Calculated properties

cubic SrMgTi2O6 in Fm-3m by r2SCAN+D3(BJ) -> direction-averaged optical dielectric constant 5.598, long-wavelength index of refraction (isotropic average) 2.366, linear birefringence (e-ray index minus o-ray index) 0.000
monoclinic Ga3AlN3Sb in Cm by HSE12s+SOC (remark: doubtful) -> theoretical minimum direct energy gap 0.524 eV